DFT results

Sr3MoO6 in P21/c, at 4 GPa
functional: HSE06
calculated lowest direct band-gap energy E_dir: 3.944 eV

Ge2H2Cl4 in P21/c
functional: HISS
calculated lowest direct band-gap energy E_dir: 6.123 eV

bismuth rhodium fluoride BiRhF6 in R-3
functional: HSE06
calculated lowest direct band-gap energy E_dir: 4.045 eV

AlSH in P1, on the lattice of GaSH
functional: HSE06+D3(BJ)
calculated lowest direct band-gap energy E_dir: 3.555 eV

ordered Cd0.125Zn0.875Te in P3m1
functional: B1WC
calculated lowest direct band-gap energy E_dir: 1.849 eV

SnSi5N8 in I-4
functional: DD-RSH-CAM
calculated lowest direct band-gap energy E_dir: 5.590 eV

In3Al2PSb4 in Cm, +1.5% shear strain between [010] and [001]
functional: HSE06
calculated lowest direct band-gap energy E_dir: 0.823 eV
E(ε) − E(0): 0.552 meV/atom
shear stress τ: 0.388 GPa

indium fluoride in R-3c, -3% biaxial strain in the (0001) plane
functional: r2SCAN
calculated lowest direct band-gap energy E_dir: 5.029 eV
observed: unstrained InF3 (R-3c): band gap = 8.2 eV